Calculated properties

r2SCAN meta-GGA predicts that the Σ3 (112) symmetric tilt grain boundary about the [1-10] axis in CsCl-type RuAl, with Ti substituting for Al (solute concentration per unit boundary area: 4.59 nm⁻²) has a shortest Ti-Ru distance of 2.55 Å, a shortest Ti-Al distance of 3.01 Å, a Bader charge of the Ti solute of 1.47 e and an expansion normal to the boundary, relative to the clean one of 0.06 Å.

r2SCAN meta-GGA predicts that Ti at the (20-21)[1-210] symmetric tilt boundary in hexagonal close-packed Ru (Ru-site substitution, solute areal density 1.39 nm⁻²) has a shortest Ti-Ru distance of 2.69 Å, a Bader charge of the Ti solute of 1.47 e and an expansion normal to the boundary, relative to the clean one of 0.02 Å.